When the (121) surface of La3Sc5O12 (Pm) is calculated with DFT-r2SCAN, the surface energy is 1.26 J/m².

We ran DFT-r2SCAN on Bi₂MgS₄ (Pnma, No. 62) and found that its density is 5.07 g/cm³, its energy above competing phases is 45 meV/atom and its cohesive energy is 3.33 eV/atom.